When a surface Ru atom (bonded to 9 Ru, and to O and C of the adsorbate; 1.2 Å below the adsorbate-free surface's top heavy atom; one of 2 alike) beside reacted Cr(CO)6 (split into C5CrO5 (on Ru) and CO (on Ru)) on O(2×2)/Ru(0001) surface with hcp-site O at 1/4 ML coverage (coverage 0.99 per nm²) is calculated with r2SCAN+rVV10 (remark: other products may be lower), the length of the shortest ruthenium–ruthenium bond is 2.55 Å, the longest Ru–Ru bond is 2.74 Å, the surface–adsorbate Ru–O bond length is 2.12 Å and the surface–adsorbate Ru–C bond length is 2.28 Å.